Calculated properties

formula	case	method	remark	result
gaseous BCpCl2	name: dichloro(cyclopentadienyl)borane	ωB97X-D3(BJ)	-	length of the shortest bond between central B and ligand C 1.575 Å; max. central atom-ligand distance d(B-C) 3.375 Å; boron–chlorine distance (centre to ligand) 1.755 Å; Cl-B-Cl bond angle 118 degrees; minimum Cl–B–Cp angle 100 degrees; maximum Cl–B–Cp_cent angle 138 degrees
amorphous SiO$_{2}$ surface bearing 4.1 OH groups per nm²	reaction O-H* + Ru(acac)3 → O-Ru(acac)2* + Hacac (Ru(acac)3 = tris(acetylacetonato)ruthenium) at a full inhibitor layer of acetic acid (bound by AcOH + OH* → C2H3O2* + H2O; 3.4 per nm²), less one molecule per cell,, 1.45 nm² supercell, gas pressure 10 Pa	transition-state theory on optB88-vdW//r²SCAN+rVV10	not checked against measurements; from a constrained structure, not a true saddle; one patch of a glass that a learned potential made; the slab has a lower form; the top may be a constrained point on the way into the layer; with estimated vibrations	log10 of the rate constant of the reverse reaction in s⁻¹ at 250 °C 4.4; base-10 logarithm of the reactive sticking coefficient, 250 °C -11.2
gas-phase reaction SiPh(OMe)3 + H2O → SiPh(OH)(OMe)2 + MeOH	-	PBE0-D3(BJ)	not checked against measurements	reaction enthalpy change, ΔH$_{rxn}$ (298 K) 2.7 kJ/mol; reaction entropy change at 298 K, 1 bar 15 J/(mol K)
amorphous Al$_{2}$O$_{3}$ surface bearing 7.2 OH groups per nm²	reaction OH* + phenol → OPh* + H2O, 1.11 nm² supercell	r²SCAN+rVV10	one patch of a glass that a learned potential made; the slab has a lower form	Bader partial charge on the reacting Al atom in the transition-state structure 2.59 e; Bader partial charge on the reacting H atom in the transition-state structure 0.63 e
(Lu, Ta)-codoped t-ZrO$_{2}$ (P42/nmc) with dopants on 12.5% and 12.5% of cation sites, respectively	zero stress, one Zr$_{24}$Lu$_{4}$Ta$_{4}$O$_{64}$ special quasirandom structure (SQS)	DFT-LDA	not checked against measurements	pseudocubic short-axis length 5.042 Å; pseudocubic lattice parameter b$_{pc}$, with a$_{pc}$ ≤ b$_{pc}$ ≤ c$_{pc}$ 5.060 Å; long-axis lattice parameter of the pseudocubic cell 5.105 Å
BF* → B* + F* on Mo(110)	-	rev-vdW-DF2	-	breaking B-F bond distance at the TS 2.02 Å; rigid-slab imaginary frequency at the first-order saddle point, given as a positive number 321 cm^-1; total net Bader charge of the adsorbed species in the TS geometry -1.05 e; zero-point energy correction to the forward activation energy -0.03 eV
diffusion of the pair of substitutional Cl and a vacancy on Ni sites along the Σ3 (111)[1-10] symmetric tilt grain boundary in CsCl-type NiAl	-	r2SCAN meta-GGA	not checked against measurements	E$_{seg}$ relative to the same defect in bulk NiAl (negative = bound) -2.40 eV
gaseous Ta(tBu)Cl4	name: (tert-butyl)tetrachlorotantalum	ωB97M-V without VV10//ωB97X-D3(BJ)	not checked against measurements	static isotropic electronic polarizability α$_{iso}$ 22.5 Å3